{"formula": "Mn4Fe3Pd", "sg": "Fmmm", "xc": "TM", "DOS within ~0.2 eV of E_F [states/eV per atom]": 1.041, "spin polarisation of the electronic states near the Fermi level [%]": 22.90, "maximum local spin moment [μ_B]": 2.766}